Ca₂Pd₄As₃Sb [P4̄m2] | r2SCAN+SOC | volume 19.9 Å3/atom
Sr₂MgTe₃ [P3̄m1] | DD-PBE0 | calculated VBM–CBM gap 2.45 eV